aqueous [Pt(C2H8N2)(OH)4], octahedral, singlet, ligand bound by 2 amine N; ligand, in any protonation state: ethylenediamine by B3LYP-D4/C-PCM with no outer waters → distance from the Pt center to the coordinated amine nitrogen 2.076 angstrom, minimum platinum–oxygen bond length to an OH ligand 2.004 angstrom, longest Pt–O(hydroxide) bond length 2.024 angstrom
ordered Hf0.5Zr0.5O2 (No. 7), La-vacancy pair (LaHf–VO), polar orthorhombic phase, Hf and Zr in alternate (001) planes, charge -2, spin 1/2, on the O site with 2 Hf and 1 Zr at a mean 2.11 Å, about C1 symmetry, nucleus: Zr with 7 O at 2.00 to 2.29 Å, with the most spin by HSE06 (remark: hardly checked against measurements for such a metal; the orbital term is left out, and may be large; the isotropic part lacks core polarization) → Zr-91 spin-dipolar hyperfine constant A_dip (A∥ = A_iso + 2A_dip) -10.5 MHz
amorphous Ga-Zn oxide (Ga:Zn = 2:1), O atom (bonded to 3 Ga; 3.00 Å from the defect) at interstitial H (charge +1; as a hydroxyl; nearest metals Ga at 2.4 Å, Zn at 2.5 Å, Zn at 2.6 Å, Ga at 2.7 Å and Ga at 3.0 Å) by r2SCAN (remark: such values missed their lab check; a learned potential made the glass; includes a lasting rearrangement of the glass) → oxygen-17 quadrupolar coupling C_Q 3.92 MHz, quadrupolar asymmetry parameter ηQ 0.21
reaction AlH3(N(CH3)3)* → AlH3* + N(CH3)3* on Ru(0001) precovered with 9.8 O per nm², 1.02 nm² cell by r2SCAN+rVV10//rev-vdW-DF2 (remark: the same calculation in rev-vdW-DF2 missed its lab check on clean surfaces' barriers; it may split as it lands; the barrier may be too high, as the path starts above the reactants' lowest state) → activation energy from the adsorbed reactant 1.78 eV
amorphous Ga-Zn oxide (Ga:Zn = 1:2), O atom (of a hydroxyl; neighbours Ga at 1.94 Å (which has 5 O), Ga at 2.03 Å (6 O), Zn at 2.10 Å (4 O); H at 0.973 Å; 0.97 Å from the defect) at interstitial H (charge +1; as a hydroxyl; nearest metals Ga at 2.5 Å, Zn at 2.6 Å, Zn at 2.7 Å, Ga at 2.8 Å and Zn at 3.0 Å), 1 eV broadening, energy scale calibrated to ZnO's measured peak by LAK with a full core hole on r2SCAN geometries (remark: not checked against measurements; a learned potential made the glass; includes a lasting rearrangement of the glass) → X-ray absorption cross-section σ at O K-edge peak 1 of 3 1.41 Mb, oxygen K-edge photoabsorption cross section at peak 2 of 3 0.71 Mb, σ_peak (O K-edge XAS, peak 3 of 3) 0.64 Mb
hydroxylated (010) surface of β-Ga2O3 with terminal and bridging OH densities of 5.8 and 5.8 nm⁻², respectively, reaction O-H* + WF6 → O-WF5* + HF (first ligand exchange), 1.37 nm² cell by RPBE//r2SCAN+rVV10 (remark: not checked against measurements; a more strongly bound state lies off this path) → ΔE_ads before reaction (negative if bound) 0.25 eV
one P atom on free-standing monolayer h-BN with a four-atom hole (one N and its three neighbours), at its deepest site by rev-vdW-DF2 on r2SCAN+rVV10 geometries (remark: bonds of the sheet break open) → total magnetization 1 μB
adsorbate-free CoSi2(111) cut to expose an intact Si-Co-Si sandwich layer, F atom (bonded to Si of the surface) of reacted hexafluorobutadiene (split into C4F5 (on Co and Si) and F (on Si)), coverage 0.91 per nm² by RPBE ΔSCF on r2SCAN+rVV10 geometries (remark: not checked against measurements; other products may be lower) → EB(F 1s) plus adsorbate-free surface work function, minus EB of F bonded to C in gaseous C4F6 (F–C 1.35 Å) -3.96 eV